In3Y4BN8 (space group P3m1, #156), pressurized to 5 GPa by DFT-r2SCAN -> orientationally averaged effective hole mass (harmonic average) 4.348 m_0
wurtzite CdTe (space group P63mc), +1.6% biaxial strain in the (10-10) plane by DFT (LDA) -> orientationally averaged effective hole mass (harmonic average) 0.144 m_0, E(ε) − E(0) 3.315 meV/atom, average in-plane stress (tensile positive) 1.075 GPa [measured: unstrained CdTe (zincblende, F-43m): hole mass = 0.63 m_e (300 K)]
In3Ga2AlP6 (space group Pm, #6), [010]–[100] shear strain: +4.5% by PBEsol+D3 -> orientationally averaged effective hole mass (harmonic average) 0.211 m_0
Mg6S2SeTe3 (space group P3m1, #156) by DFT-PBEsol -> orientationally averaged effective hole mass (harmonic average) 0.512 m_0
C2H8CdN2O4Te2 (space group P2_1/c, #14), pressurized to 8 GPa by rVV10 -> orientationally averaged effective hole mass (harmonic average) 1.378 m_0
Pb2SnZnTe4 (space group Pm, #6) by TASK -> orientationally averaged effective hole mass (harmonic average) 0.650 m_0, median ħω of optical transitions 4.190 eV
Cs2InSb (space group P2_1/m, #11) by revTPSS -> orientationally averaged effective hole mass (harmonic average) 1.222 m_0
Rb2K2Ag2AsP (space group P1, #1), ordered, space group P1, 67% unlike pairs by AM05 (remark: doubtful) -> orientationally averaged effective hole mass (harmonic average) 2.526 m_0
MgSiAsP (space group C2, #5), C2-ordered by DFT (LDA) -> orientationally averaged effective hole mass (harmonic average) 0.289 m_0
In2SnF6 (space group C2/m) by WC -> orientationally averaged effective hole mass (harmonic average) 1.230 m_0
ordered Li3As0.5Sb0.5 (space group P-6m2, #187) by DFT (LDA) -> orientationally averaged effective hole mass (harmonic average) 0.422 m_0, G_Hill 28.93 GPa, isotropic Young's modulus in the Voigt–Reuss–Hill (VRH) scheme 68.12 GPa, elastic stiffness constant C11 87.38 GPa, elastic stiffness constant C12 21.02 GPa
KTl2TaSe4 (space group I-42m), on the lattice of RbTl2TaSe4 by DFT-r2SCAN -> orientationally averaged effective hole mass (harmonic average) 0.625 m_0, G_Hill 4.84 GPa, isotropic Young's modulus in the Voigt–Reuss–Hill (VRH) scheme 13.24 GPa, elastic stiffness constant C11 46.83 GPa, elastic stiffness constant C12 6.45 GPa